Simulation summary

a (110)-oriented tetragonal Cu5Au4Ni surface in No. 123 (4.1 Å film) was studied in AM05, where its work function equals 5.07 eV.
Within SCAN+rVV10, a (001)-oriented monoclinic InZnMg3 surface in No. 12 (9.3 Å film) is found to have a work function of 4.31 eV.
Within r2SCAN, a (110)-oriented tetragonal Ir3Sc2Y surface in No. 123 (4.6 Å film) (remark: doubtful) is found to have a work function of 3.82 eV.
a (001)-oriented orthorhombic Al2NiSc surface in No. 63 (16.6 Å film) was studied in PBEsol, where its work function equals 4.04 eV.
A (11-20) film of MgSc2Au4In (about 12 Å thick ({110} on the underlying cubic axes)) was studied in optB88-vdW, where its work function equals 4.30 eV.
Within PBEsol, a (111) film of Cu3Sn (about 9 Å thick, with Pt for the outermost Sn) is found to have a work function of 5.06 eV.
Within rev-vdW-DF2, a 2D form of rhombohedral In2ScSe4 in No. 166 (1 layer) is found to have a work function of 4.29 eV.
Within HSE06, a (0001) film of Mg4PdAu2 (about 15 Å thick (on the ordered crystal's own axes), with Cd for the outermost Mg) is found to have a work function of 3.93 eV.
a (010)-oriented monoclinic In3Se2S2 surface in No. 12 (9.6 Å film) was studied in TASK, where its work function equals 4.44 eV.
Within HSE03, a (11-20)-oriented rhombohedral WTa2ZrC4 surface in No. 160 (7.9 Å film) is found to have a work function of 3.71 eV.
Within r2SCAN+rVV10, the (001) surface of Ti2Rh3 in I4/mmm (14.9 Å film) is found to have a work function of 4.32 eV.
a (001)-oriented tetragonal Pt4Ta surface in No. 87 (11.7 Å film) was studied in r2SCAN+SOC, where its work function equals 5.10 eV.
A thin film exposing the (001) face of Sn2In2Mg5 (about 12 Å thick (on the ordered crystal's own axes), with Ga for the outermost In) was studied in PBEsol, where its work function equals 3.79 eV.
Within r2SCAN+D3(BJ)-ATM, the (100) surface of ZrRuPdGa in I-4m2 (8.4 Å film) is found to have a work function of 3.99 eV.
a (111)-oriented cubic InTi3 surface in No. 221 (4.7 Å film) was studied in r2SCAN, where its work function equals 4.25 eV.
A thin film exposing the (001) face of Zr8Sc (about 9 Å thick, with Hf for the outermost Sc) was studied in HSE06 (remark: doubtful: this k-mesh is coarse for a metal), where its work function equals 3.83 eV.